Simulation summary

## decomposition of surface-bound CH<sub>3</sub>NC(CH<sub>3</sub>)NCH<sub>2</sub> to surface-bound CH<sub>3</sub>NC(CH<sub>3</sub>)NCH and hydrogen adatom on Rh(111)
optB88-vdW//rev-vdW-DF2 results
remark: not checked against measurements
energy change of the surface reaction, each species adsorbed on its own: 0.07 eV

## BeAu<sub>2</sub> in I4/mmm, #139
r2SCAN + Boltzmann transport results
remark: this method missed its lab check
EMFP at 295 K, ∥ a (ρλ product / phonon-limited resistivity): 10.6 nm
electron mean free path λ along c at 295 K, from the ρλ product and the phonon-limited resistivity: 10.6 nm
λ<sub>e</sub> along a (current-weighted, T = 295 K): 11.3 nm
current-weighted average electronic mean free path in the c direction at 295 K: 10.8 nm